Calculated properties

Y2AlBN4 (space group Cm) | revPBE (remark: doubtful: it includes the strain energy of another functional's geometry) | energy of formation: -1.1 eV/atom
Na3Li2FeF8 (space group R-3m) | PBE+U | energy of formation: -2.9 eV/atom
Ti2GeO6 (space group C222) | DFT (PBE) | energy of formation: -2.6 eV/atom
Pb2Sc2Te5 (space group Cm) | DFT (PBE) (remark: doubtful: it includes the strain energy of another functional's geometry) | energy of formation: -0.8 eV/atom
NaGaSeTe (space group P4mm) | MACE-MPA-0 (machine-learned potential) | energy of formation: -0.3 eV/atom
TiSi2O6 (space group C222) | r2SCAN meta-GGA (remark: doubtful: it includes the strain energy of another functional's geometry) | energy of formation: -3.1 eV/atom
TiMo2SnS8 (space group C2/m) | SevenNet-0 (machine-learned potential) | energy of formation: -0.7 eV/atom
HTaO3 (space group R-3) | DFT (PBE) (remark: doubtful: it includes the strain energy of another functional's geometry) | energy of formation: -1.8 eV/atom
GaAlN2 (space group R3m) | PET-OMat-S (machine-learned potential) | energy of formation: -1.0 eV/atom
NiAs (nickel arsenide) (space group Cmc2_1) | PET-OMat-S (machine-learned potential) (remark: doubtful) | energy of formation: -0.3 eV/atom; vs lab value: NiAs (hexagonal, P63/mmc): formation enthalpy -72 kJ/mol (298 K)
RuCoAl2 (space group P4/mmm) | DFT (PBEsol) | energy of formation: -0.6 eV/atom
Pb3Ti2SnO9 (space group P4mm) | DFT (PBE) (remark: doubtful: it includes the strain energy of another functional's geometry) | energy of formation: -2.0 eV/atom